Computed values

MgZnO2 [Pmc21], P in an interstitial position (P_i), an ordered alloy / DD-RSH-CAM (remark: this charge state isn't settled) / dNN(P–O) at q = +5 1.52 Å / dNN(P–O) at q = +3 1.57 Å / dNN(P–O) at q = +1 1.57 Å / dNN(P–O) at q = 0 1.56 Å / dNN(P–O) at q = -1 1.68 Å